Computed values

[DFT (LDA)] Cs2PdC2 (P-3m1, No. 164): shear modulus (Hill average) = 14.23 GPa, Young's modulus (Hill average) = 37.99 GPa, elastic constant C11 = 38.71 GPa, elastic constant C12 = 22.66 GPa, elastic constant C13 = 12.45 GPa
[PBE+D3(BJ)] TiMoS2Se2 (P3m1, No. 156), -0.5% uniaxial strain along [1-100] (remark: doubtful): density of states within about 0.2 eV of the Fermi level = 0.216 states/eV per atom
[HSE06@PBE] LuTaO4 (P21/c, No. 14): computed band gap = 5.74 eV
[DFT-r2SCAN] SnSi3O8 (P2/m, No. 10), -1.5% uniaxial strain along [001]: hole mass (harmonic mean over directions) = 1.312 m_e, energy relative to the unstrained cell = 1.854 meV/atom, uniaxial stress, positive in tension = -4.259 GPa